DFT results

fragmentation of an isolated Pt(CO)$_{2}$(NH$_{3}$) molecule into Pt(CO)$_{2}$⁻ and NH$_{3}$ upon electron attachment
functional: B2GP-PLYP-D3(BJ)//ωB97X-D3(BJ)
remark: not checked against measurements
thermochemical onset at 0 K: -0.38 eV

regular O atom near the a-SiO$_{2}$/a-InGaZnO$_{4}$ interface (model 2), 1.3 Å into the amorphous InGaZnO4 from interface 2, total charge +1, reaction: O-H → H on another O, sought towards the channel's middle
functional: HISS
remark: one path at one site in one model; not checked against measurements
forward activation energy: 1.47 eV
reverse barrier: 0.41 eV
ΔE = E$_{final}$ − E$_{initial}$: 1.07 eV

the first transition state in the aqueous cleavage of the Si-N bond of Si(OH)3-NH2 (a cluster model of silicon nitride) by H3PO4, 4 further explicit waters, etchant at 1 mol/L, associative path; at this point: Si-O forms
functional: B3LYP-D4/C-PCM
length of the Si–N bond to the leaving group: 1.839 Å
magnitude of the imaginary frequency ν‡: 49 cm-1
length of the partially formed Si-O bond: 2.801 Å
angle between the forming bond and the leaving-group bond: 167 degrees

gas-phase reaction between Ta(CH$_{3}$)$_{3}$Cl$_{2}$ and SiH$_{3}$ yielding Ta(CH$_{3}$)$_{3}$Cl and SiH$_{3}$Cl by abstraction
functional: ωB97M-V//ωB97X-D3(BJ)
remark: this method missed its lab check on activation energies; part of the path wasn't followed, so the barrier may be higher; strong spin-orbit coupling is left out
transition-state enthalpy at 298 K (relative to the separated reactants, doublet path): -31.5 kJ/mol